Computed values

## orthorhombic SrZnO2 (Pnma, no. 62)
r2SCAN+rVV10 results
density: 5.66 g/cm^3
cohesive energy Ec: 4.71 eV per atom

## monoclinic KBiS2 (P21/c, no. 14)
r2SCAN+rVV10 results
density: 4.72 g/cm^3
cohesive energy Ec: 3.32 eV per atom

## tetragonal Be(NH2)2 (I-42d, no. 122)
optB86b-vdW results
density: 1.38 g/cm^3
decomposition energy (negative if stable): 16 meV/atom

## tetragonal Ti2CuH2 (I4/mmm, no. 139)
r2SCAN results
density: 5.37 g/cm^3
decomposition energy (negative if stable): 55 meV/atom
cohesive energy Ec: 3.92 eV per atom
total density of states (TDOS) at EF: 0.61 per eV per atom

## rocksalt CdTe (Fm-3m, no. 225)
r2SCAN+rVV10 results
density: 7.22 g/cm^3
decomposition energy (negative if stable): 119 meV/atom
cohesive energy Ec: 2.31 eV per atom
total density of states (TDOS) at EF: 0.42 per eV per atom
measured: CdTe (F-43m): density 5.854 g/cm³ (given as specific gravity), cohesive energy 2.06 eV per atom (heats of formation)

## KAlTe2 (I4/mcm)
r2SCAN results
density: 4.08 g/cm^3
decomposition energy (negative if stable): -68 meV/atom
cohesive energy Ec: 3.21 eV per atom

## monoclinic LaGa2I5 (P21/m, no. 11)
r2SCAN+rVV10 results
density: 5.05 g/cm^3
decomposition energy (negative if stable): 72 meV/atom
cohesive energy Ec: 3.20 eV per atom

## hexagonal Lu3Al (P-62m, no. 189)
PBE results
density: 8.69 g/cm^3
decomposition energy (negative if stable): 118 meV/atom
cohesive energy Ec: 4.09 eV per atom
total density of states (TDOS) at EF: 1.28 per eV per atom

## tetragonal La3Ga (I-42m, no. 121)
r2SCAN+rVV10 results
density: 6.41 g/cm^3
cohesive energy Ec: 4.25 eV per atom

## orthorhombic CuAuThTe3 (Cmcm, no. 63)
r2SCAN+rVV10 results
density: 9.09 g/cm^3
decomposition energy (negative if stable): 167 meV/atom
cohesive energy Ec: 4.25 eV per atom

## trigonal CaCd2P2 (P-3m1, no. 164)
r2SCAN results
density: 4.84 g/cm^3
measured: density 4.87 g/cm³ (CaAl2Si2 type, X-ray density, X-ray diffraction)

## hexagonal Sc2GeB2 (P-6m2, no. 187)
r2SCAN results
density: 4.45 g/cm^3
decomposition energy (negative if stable): 128 meV/atom
cohesive energy Ec: 5.64 eV per atom
total density of states (TDOS) at EF: 0.53 per eV per atom